Within optB88-vdW, ordered Hf0.125Zr0.875Si (Cm) (remark: doubtful: it includes the strain energy of another functional's geometry) is found to have a ΔEf of -0.86 eV per atom.
Within GGA-PBEsol, TiCu9 (C2/m) is found to have a ΔEf of -0.03 eV per atom.
CrPd6Ru2 (Immm) was studied in MS-B86bl (remark: doubtful), where its net spin moment equals 0.02 μB/atom.
Within GGA-PBEsol, a neutral Ru vacancy in Nb6RuIn (Pm-3) (32-atom cell, from the pure elements) is found to have a defect formation enthalpy ΔHf of 4.44 eV.
Within GGA-PBEsol, an Al atom occupying a Ga lattice site (site 1 of 3) in Y2Cu3InGa4 (C222) (site fraction 1/12) is found to have a D(E) averaged from about 0.4 eV below to about 0.4 eV above EF of 0.365 states/eV per atom.
Within HSE06 hybrid DFT, the neutral Zn vacancy (site 1 of 6) in ordered Cd0.25Zn0.75O (Pm) (32-atom supercell, referenced to the pure elements) (remark: doubtful: it includes the strain energy of another functional's geometry) is found to have a defect formation enthalpy ΔHf of 6.82 eV.
Within GGA-PBEsol, ZnCd2Te3 (Cmc21) is found to have an electron band mass of 0.07 m_e.
Within HSE06 hybrid DFT, the (11-20) face of Li4SrAs2 (R-3m) (4.4 Å thick film) is found to have a mean nearest-neighbour distance of 2.540 Å, a distance between the top and bottom atomic planes of the slab of 2.588 Å and a shortest interatomic distance of 2.420 Å.